DFT results

Calculations on BiPdSb in No. 11 with r2SCAN+rVV10 yield a states at Fermi level with spin-orbit coupling of 0.44 per eV per atom.